First-principles data

Crystal & Space group & Theory & Remark & Result \\
\hline
triclinic Al2Te2O5(TeO3)2 & P1 & HSE06 & - & calculated band-gap energy 5.04 eV \\
orthorhombic Ag2S3 & Fdd2 & r2SCAN & - & formation energy 0.00 eV per atom \\
monoclinic As2S3 & P21/c & r2SCAN & the doped crystal may be unstable & electron-phonon coupling strength calculated with r2SCAN for 0.05 added electrons per atom 1.98; logarithmic moment ω_log of the r2SCAN Eliashberg spectral function at a doping level of 0.05 e⁻/atom 9.2 meV; T_c (anisotropic, r2SCAN, 0.05 e⁻/atom doping) 19.0 K; superconducting critical temperature T_c with 0.05 added electrons per atom in r2SCAN 19.1 K \\
rhombohedral Sc2Co2Ni15 & R-3m & r2SCAN & - & D_calc 8.05 g/cm3; formation energy ΔE_cp relative to the most competing phases 46 meV/atom; cohesive energy 4.73 eV per atom; electronic DOS g(E_F) 0.96 per eV per atom \\